Q: What does SevenNet-l3i5 (machine-learned potential) give for rhombohedral ordered Sn0.4375Si0.5625 (space group R3m)?
A: The formation energy is 0.17 eV per atom.

Q: What does DFT-LDA give for tetragonal Pb2ZrSnO6 (space group I4mm) (+1% biaxial strain parallel to (001), zero out-of-plane strain)?
A: The energy relative to the unstrained cell is 2.956 meV/atom and the mean in-plane stress, positive in tension is 3.440 GPa.